Hf(0001) on Si-ended CoSi(111) (FeSi structure)
functional: r2SCAN+rVV10
remark: this method failed its lab check
reversible work per unit area to separate the interface into two free surfaces: 4.54 J/m^2
work of adhesion W_ad (at most 2γ_metal): 4.33 J/m^2
contact angle θ: 0 deg

film of HfSi2 on Si (110), with Ba segregation
functional: r2SCAN with HSE06 band edges
remark: this method failed its lab check
n-type SBH: 0.46 eV
p-type SBH: 0.66 eV

film of NbO on AlGaAs2 (001)
functional: DFT (r2SCAN)
interfacial energy: -0.74 J/m^2

film of ZrNi on H-terminated diamond (110)
functional: DFT (r2SCAN)
interfacial energy: 0.83 J/m^2

Ga substituting for Ge at the NiGe(001)/Ge(001) interface, sheet concentration of 1.03×10¹⁴ atoms/cm²
functional: DFT (r2SCAN)
remark: the contact is strongly strained; an idealized interface; this method failed its lab check
energy for Ge-site substitution in the NiGe interior with respect to the main interfacial site: 0.21 eV

a-Dy0.7Y0.3O1.5/GaN insulator-semiconductor interface
functional: r2SCAN with hybrid band edges
remark: a learned potential made the glass; 4f levels left out
valence band discontinuity (barrier for holes): 1.145 eV

Pmmn Cu3Sn (100)/P-3m1 ZrS2 (0001) interface
functional: r2SCAN+rVV10 with HSE06 band edges
remark: this method failed a lab check: a barrier's change between two metals on one substrate
n-type SBH: 0.21 eV
p-type SBH: 1.46 eV

Pnma CaTiO3 (010)/P4_2/nmc HfO2 (100) stack
functional: r2SCAN+rVV10
work per unit area to separate the interface into two free surfaces: 1.96 J/m^2
closest atomic contact across the interface: 1.89 Å
interface dipole potential: 0.97 eV

largely disordered BeTi on amorphous HfSiO4 with 4.5 O/nm² between them
functional: r2SCAN with HSE06 band edges
remark: a learned potential made the glass; doubtful
p-type SBH: 4.987 eV

Pb(001) on MgTiO3(0001) (ilmenite structure)
functional: r2SCAN+rVV10 with HSE06 band edges
n-type SBH: 1.99 eV

P-6m2 TaN (11-20)/Pmmn Ag3Sn (100) stack
functional: r2SCAN+rVV10
work per unit area to separate the interface into two free surfaces: 2.21 J/m^2
closest atomic contact across the interface: 2.86 Å
Φ(TaN) − Φ(Ag3Sn): -0.21 eV

P6_222 NbGe2 (10-10)/Amm2 BaTiO3 (010) stack
functional: r2SCAN+rVV10
remark: this method failed a lab check: work of separation
work per unit area to separate the interface into two free surfaces: 1.68 J/m^2

Cmc21 MoP2(010) on Fm-3m Rb2Se(111)
functional: r2SCAN+rVV10
closest atomic contact across the interface: 3.35 Å
interface dipole potential: 2.01 eV

Pm-3m CoGa (110)/P6_3/mmc Mg (0001) stack
functional: r2SCAN+rVV10
work per unit area to separate the interface into two free surfaces: 2.08 J/m^2
closest atomic contact across the interface: 2.56 Å
Φ(CoGa) − Φ(Mg): 1.13 eV

P4/mmm TiAlN2 (001) [rock salt (100)]/P-62m SrAs (10-10) stack
functional: r2SCAN+rVV10
remark: this method failed a lab check: work of separation
work per unit area to separate the interface into two free surfaces: 1.13 J/m^2

film of NbPd3 on ZnO (000-1)
functional: DFT (r2SCAN)
interfacial energy: 0.75 J/m^2

P6_3/mmc Hf (0001)/P4/nmm PbClF (001) stack
functional: r2SCAN+rVV10
closest atomic contact across the interface: 2.59 Å
interface dipole potential: -0.47 eV

R-3m RbNdS2(0001) on I4/mmm Ba2ZnN2(110)
functional: r2SCAN+rVV10 with HSE06 band edges
remark: 4f levels left out
valence-band edge of RbNdS2 above that of Ba2ZnN2: 0.57 eV
conduction-band edge of RbNdS2 above that of Ba2ZnN2: 2.47 eV

YRh5 on N-terminated diamond(001)
functional: r2SCAN with HSE06 band edges
remark: this method failed its lab check
n-type SBH: 3.31 eV
p-type SBH: 1.99 eV

R-3m RbNdS2 (10-11)/P2_1/c Ba3P14 (10-1) interface
functional: r2SCAN+rVV10 with HSE06 band edges
remark: 4f levels left out
valence-band edge of RbNdS2 above that of Ba3P14: -0.62 eV
conduction-band edge of RbNdS2 above that of Ba3P14: 0.02 eV

Cc Cu2SiSe3(010) on I-42d ZnGeAs2(110)
functional: r2SCAN+rVV10 with HSE06 band edges
valence-band edge of Cu2SiSe3 above that of ZnGeAs2: -0.09 eV
conduction-band edge of Cu2SiSe3 above that of ZnGeAs2: 0.31 eV

Im-3m Fe (110)/Im-3m Na (110) stack
functional: r2SCAN+rVV10
work per unit area to separate the interface into two free surfaces: 1.61 J/m^2
closest atomic contact across the interface: 2.80 Å
Φ(Fe) − Φ(Na): 2.19 eV

F-43m GaN(100) on Ia-3 Sc2O3(100)
functional: r2SCAN+rVV10
work per unit area to separate the interface into two free surfaces: 3.41 J/m^2
closest atomic contact across the interface: 1.79 Å
interface dipole potential: 0.92 eV

junction between β-Ga1.5Al0.5O3 and β-Al1.25In0.25Ga0.5O3 (substrate: β-Ga2O3(010))
functional: a dielectric-dependent hybrid + spin-orbit coupling
remark: this method failed a lab check: barrier for holes
valence-band edge of β-Ga1.5Al0.5O3 above that of β-Al1.25In0.25Ga0.5O3: 0.200 eV